HISS run on monoclinic ZrO2 (P21/c), interstitial Zr, net spin 0 μB at charge 0 and 1 μB at charge -1, in a metastable form at charge 0 (remark: a lower electronic state was found; from an extrapolated curve; such values missed their lab check) finished: relaxation energy in charge state -1, from the equilibrium geometry of charge state 0 = 0.85 eV
TASK on r²SCAN geometries run on α-Ga₂O₃ (R-3c) with Zr at 3.12% of the Ga positions and a dopant density of 1.3 × 10²¹ /cm³, periodic charge-neutral doping, pristine r2SCAN lattice constants, SOC not included (remark: not checked against measurements) finished: dopant scattering strength for electrons 1.31 eV from the band edge at scattering vector 0.70 Å⁻¹, as rms matrix element times cell volume = 52 eV Å³
r2SCAN run on amorphous In-Ga-Zn-O (In:Ga:Zn = 1:4:1), In atom (bonded to 5 O; 3.74 Å from the defect) at interstitial H (charge -1; as H on metal; nearest metals Ga at 1.6 Å, Zn at 2.4 Å, Ga at 2.8 Å, Zn at 2.9 Å and Ga at 3.0 Å) (remark: such values missed their lab check, which had only other elements; a learned potential made the glass; usually not the lowest form at this charge) finished: nuclear quadrupole interaction constant C_Q(¹¹⁵In) = -270 MHz, EFG tensor asymmetry = 0.84
ωB97M-V/C-PCM//B3LYP-D4 run on the aqueous cleavage of the Si-O bond of Si(CH3)(OH)2-OSiH3 (a cluster model of a low-k organosilicate) by F⁻, 6 further explicit waters, etchant at 1 mol/L, associative path (remark: this method missed its lab check) finished: Gibbs energy change ΔG for forming the prereaction complex from the separated reactants at 25 °C = 3.4 kJ/mol, relative Gibbs energy of TS1 (Si-F formation, 25 °C, separated reactants taken as zero) = 41.6 kJ/mol, ΔG of the adduct intermediate with respect to the separate reactants at 25 °C = 32.5 kJ/mol, ΔG(isolated reactants → transition state 2) for cleavage of the Si–O bond at 25 °C = 54.7 kJ/mol, G(product complex) − G(separated reactants) at 25 °C = 17.0 kJ/mol
r2SCAN run on amorphous Ga-Zn oxide (Ga:Zn = 2:1), O atom (bonded to 3 Ga and 1 Zn; 3.79 Å from the defect) at interstitial H (charge -1; as H on metal; nearest metals Ga at 1.7 Å, Ga at 1.8 Å, Zn at 2.7 Å, Zn at 3.0 Å and Ga at 3.1 Å) (remark: not checked against measurements; a learned potential made the glass; usually not the lowest form at this charge; without the cell's charged background, about 0.2 eV higher per unit of positive charge; with the core hole its sign may differ) finished: O 1s binding energy shift in the initial-state approximation, relative to the O mean in the pristine film = 0.04 eV, defect-induced initial-state shift in the O 1s binding energy of the same atom = -0.21 eV
optB88-vdW on rev-vdW-DF2 geometries run on bare (110)-oriented niobium surface, ordered monolayer of the thiol C12H26S (R-SH → RS* + ½ H2, R = dodecyl), 1-molecule cell, 4.34 molecules/nm² (remark: not checked against measurements; noisy by about 0.05 eV) finished: Φ_bare = 4.71 eV
DD-r²SCAN run on cubic diamond (carbon), sulfur substitutional neighboring a hydrogen interstitial (S_C–Hᵢ), spin magnetic moments of 1 and 0 μB in charge states 0 and -1, respectively (remark: such values missed their lab check) finished: vertical electron photoionization energy of the defect in charge state -1 = 0.44 eV, vertical emission energy for recombination of a valence band hole with the defect in charge state -1 = 5.14 eV
r2SCAN run on diamond-cubic Ge (Fd-3m), Bi on Ge's site next to a vacancy of Ge, in its lowest form at each charge finished: Ω_rel at q = 0 = -4.0 Å³, minimum dE_f/dε over defect orientations for biaxial tensile strain in the (001) plane, charge state 0 = -10 meV/%, max. slope of formation energy vs. (001) biaxial tensile strain across orientational variants of the defect, charge 0 = 40 meV/%, minimum ∂E_form/∂ε over orientations, uniaxial tension along [110] with lateral relaxation, charge state 0 = -12 meV/%, dE_f/dε for uniaxial stress ∥ [110] (ε > 0 in tension, q = 0, max. over orientations) = 38 meV/%
optB88-vdW//rev-vdW-DF2 run on reaction Rh(C2H4)2(acac)* + O* → Rh(CH3C(O)CHC(CH2)O)(C2H4)2* + OH* on Rh(100), acac: acetylacetonate (remark: the same calculation in rev-vdW-DF2 missed its lab check) finished: ΔE‡ from the separately adsorbed reactants = 1.00 eV
r²SCAN ΔSCF on r²SCAN+rVV10 geometries run on bare TiN(100), Ni atom (in C5H5Ni; bonded to 5 C, and to N of the surface) of reacted NiCp2 (split into C5H5Ni (on N) and C5H5 (on Ti)), coverage 0.86 per nm² (remark: its lab check passed, but had no case like this; its calibration, in a metal, may not carry over; other products may be lower; less sure for a transition metal in a compound) finished: Ni 2p3/2 core-level binding energy relative to EF (calibrated against one experimental peak) = 852.70 eV
r²SCAN+rVV10 run on Ru(0001) with one hcp-bound O atom per four top-layer Ru atoms (2×2 periodicity), surface Ru atom (bonded to 9 Ru, and to Br and Ti of the adsorbate; 1.2 Å below the adsorbate-free surface's top heavy atom; one of 2 alike) beside reacted TiBr4 (split into Br3Ti (on O and Ru) and Br (on Ru)), surface concentration Γ = 0.99 nm⁻² (remark: other products may be lower) finished: lower end of the Ru–Ru bond-length range = 2.59 Å, d_max(Ru–Ru) = 2.72 Å, ruthenium–bromine bond distance to the adsorbate = 2.59 Å, ruthenium–titanium bond distance to the adsorbate = 3.25 Å
one-shot HSE06 on r²SCAN+rVV10 orbitals and geometries run on free-standing (101) slab of tetragonal (P42/nmc) HfO₂ with 6 cation layers, indexed on a 3.6 × 3.6 × 5.2 Å cell, with 2 H2O taken up on each face, doped with 2 Y for Hf and 1 O vacancy per 45 Å² cell, dopants in the second cation layer at the face with the lower vacuum level before doping (remark: not checked against measurements) finished: doping reaction energy (reactant: bixbyite Y₂O₃, by-product: monoclinic HfO₂) = -0.366 eV per Y
r2SCAN run on gallium phosphide (F4̄3m), In_Ga at the Ga core of the perfect 60° dislocation, Burgers vector 1/2⟨110⟩, line along ⟨110⟩, glide plane (111), core structure: glide set, with a 5/7 ring and a single period, one defect per 15.4 Å of line finished: shortest interatomic distance to In at the core in charge state 0 = 2.53 Å, Loewdin partial charge of the indium atom at the dislocation core, for overall defect charge 0 = 0.33 e, distance of the lowest-energy site from the dislocation core centre, charge state 0 = 3.4 Å, excess Voronoi volume of its most stable site in the clean dislocation core, for charge state 0 = 10.5 %
binary-encounter-Bethe (BEB) theory on Hartree-Fock orbitals with an ωB97M-V threshold run on gaseous ZnH(NMe2), name: (dimethylamido)hydridozinc (remark: this method missed its lab check) finished: peak electron-impact total ionization cross section (TICS) = 11.2 Å²
TASK on r²SCAN geometries run on α-Ga₂O₃ (R-3c) with In at 3.12% of the Ga positions and a dopant density of 1.3 × 10²¹ /cm³, periodic charge-neutral doping, pristine r2SCAN lattice constants, SOC not included (remark: not checked against measurements) finished: ΔE_VBM (doped minus undoped, host cores aligned) = -0.002 eV, VBM spectral weight = 98 %, atom-projected weight of In at the valence band edge EV = 2.2 %, change in CBM energy due to doping, with the host atom cores as reference = 0.003 eV, remaining spectral weight at the bottom of the conduction band = 100 %, In-projected weight of the conduction-band edge = 2.3 %
DD-RSH-CAM run on MgAl2O4 spinel (Fd-3m), Re on Al's site finished: lowest stable defect charge state = -2 e
optB88-vdW//rev-vdW-DF2 run on dissociation of adsorbed MoBr into adsorbed Mo and Br on Mo(111) (remark: the same calculation in rev-vdW-DF2 missed its lab check; only an estimate, as no saddle converged) finished: energy barrier for the surface reaction from the adsorbed initial state = 0.30 eV
RPBE run on Re diffusion along the coincidence interface of Mo(110) with β-Si₃N₄(0001), 15:2 coincidence cell, rotation angle 19.5°, Si₃N₄ strained by 3.6% and 1.5% (remark: the same calculation in r2SCAN missed its lab check; an idealized interface) finished: Ea along [1̄11], with any defect formation energy included = 3.68 eV, Ea along [11̄2], with any defect formation energy included = 3.68 eV, change in diffusion activation energy from bulk to boundary (direction of lowest activation energy) = -0.37 eV, Ea,gb(min) − Ea,bulk + ΔE_seg = -0.80 eV
r²SCAN with semicore states run on amorphous In-Ga-Zn-O (In:Ga:Zn = 2:1:2), O atom (bonded to 2 Ga and 2 Zn at 1.91 to 2.25 Å), quenched sample no. 6, free of defects (remark: such values missed their lab check; a learned potential made the glass; the sign means little, as η is near 1) finished: ¹⁷O NMR quadrupolar coupling parameter C_Q = 3.14 MHz
RPBE//rev-vdW-DF2 run on H₂O adsorbed on the Ir(111) surface with 1.9 preadsorbed EtCp ligands per nm², A = 1.61 nm² (remark: the same calculation in rev-vdW-DF2 missed its lab check on clean surfaces; the clean surface's cell may differ in width; it binds differently on the clean surface) finished: change in E_ads with respect to the pristine surface (positive = less strongly bound) = 0.09 eV
LAK on r²SCAN geometries run on non-crystalline In-Ga oxide of metal composition In:Ga = 1:5, Ga atom (bonded to 4 O; 2.31 Å from the defect) at interstitial H (charge -1; as a hydroxyl; nearest metals Ga at 2.2 Å, Ga at 2.3 Å, In at 2.7 Å, Ga at 3.3 Å and Ga at 3.6 Å) (remark: such values missed their lab check; a learned potential made the glass; the structure isn't a minimum in HSE06; it may ionize in a larger cell; metals trap two of the electrons, and in HSE06 such forms are almost never as stable as charge +1) finished: quadrupole interaction constant C_Q of the ⁷¹Ga nucleus = -18.6 MHz
HISS run on C on As's site with added H near the interface of Al2O3 on As-terminated In0.5Ga0.5As(001), distance from interface 1 3.8 Å, within In₀.₅Ga₀.₅As, upper (001) face ending in As and adjoining Al₂O₃ (remark: one site in one model; not checked against measurements) finished: E_bind of H (isolated-atom reference, positive = stable against loss of the atom), same charge -1 with and without the atom = 2.35 eV, H binding energy Eb (free-atom reference, EF at the In₀.₅Ga₀.₅As VBM, positive = bound) = 3.72 eV, H binding energy relative to the gas-phase atom (positive when bound, EF midway between the VBM and CBM of In₀.₅Ga₀.₅As) = 3.30 eV, H removal energy referenced to the free atom at EF = Ev + Eg of In₀.₅Ga₀.₅As (positive if bound) = 2.88 eV
HSE06-D3(BJ)//r²SCAN+rVV10 run on otherwise clean Si(001)-(2×1) with one subsurface Ge atom directly below the reaction site, reaction SiH3* → SiH2* + H* (decomposition of an adsorbed fragment; the group's H moves to a surface Si atom that is three or more bonds from its site) at the two atoms of one dimer (Si-SiH3 and Si-H), surface supercell of 2.36 nm² (remark: not checked against measurements; a bare dimer is flat rather than buckled in some state) finished: reaction energy = 0.61 eV, reaction energy to the product at the most stable site found = -0.89 eV
RPBE-D3(0) on r²SCAN+rVV10 geometries run on single N₂ on free-standing 1L 1H-MoS₂ (one molecule) with a one-ring hole of three Mo and three S columns, chemisorbed (remark: one such state, which may not be the lowest) finished: largest antiparallel atomic moment, magnitude in the PAW sphere = 0.43 Bohr magnetons, largest per-atom magnetic moment, absolute size within its PAW sphere = 0.43 Bohr magnetons